Calculated properties

According to DFT-r2SCAN, Ba3Ag9Ga2 (Immm) has an absorption of a small sphere in water (400 to 700 nm) of 27 μm²/μm³ and an absorption of a small sphere in water (700 to 1350 nm) of 5.1 μm²/μm³.

At the DFT-r2SCAN level, the Ba-Rh-Ir-Sn compound Ba2RhIr3Sn4 (#115) (remark: metallic, and in good metals electrons carry most of the heat) shows a bulk over shear modulus of 3.62, a longitudinal sound speed of 3.70 km/s, a transverse sound speed of 1.66 km/s, a mean sound speed of 1.87 km/s, a Debye temperature of 195 K and a minimum lattice thermal conductivity of 0.48 W/(m K).